1. trigonal Zr2PdAl6 in P-3m1, trigonal: r²SCAN imaginary dielectric function ε2 (interband only) at 0.5 eV 65, imaginary dielectric function ε2 (interband only) at 0.75 eV 50, imaginary dielectric function ε2 (interband only) at 1 eV 43, imaginary dielectric function ε2 (interband only) at 1.25 eV 35, imaginary dielectric function ε2 (interband only) at 1.5 eV 31, imaginary dielectric function ε2 (interband only) at 2 eV 24
2. Ir2CrGe in I4/mmm: r²SCAN imaginary dielectric function ε2 (interband only) at 3 eV 29, imaginary dielectric function ε2 (interband only) at 5 eV 10
3. Mg5Pt2AgIn2 in P4/mbm: r²SCAN imaginary dielectric function ε2 (interband only) at 3 eV 5.9, imaginary dielectric function ε2 (interband only) at 5 eV 3.5
4. tetragonal TmCr2Si2 in I4/mmm, tetragonal: r²SCAN imaginary dielectric function ε2 (interband only) at 3 eV 19, imaginary dielectric function ε2 (interband only) at 5 eV 7.3